Formula & Space group & Functional & Pressure derivative of the average refractive index (dn/dP) [10⁻³ per GPa] & max. stress optical coefficient (SOC) [per TPa] & Highest AO figure of merit for longitudinal acoustic waves [10⁻¹⁵ s³/kg] & Largest Brillouin scattering figure of merit n⁷p²/ρv [10⁻⁹ m² s/kg] \\
\hline
CuInCl4 & P-42c & r2SCAN+rVV10 & 34.88 & 52.21 & 59.89 & 648 \\
InAl2P3 & Imm2 & r2SCAN+rVV10 & -4.85 & 17.84 & 6.87 & 9.1 \\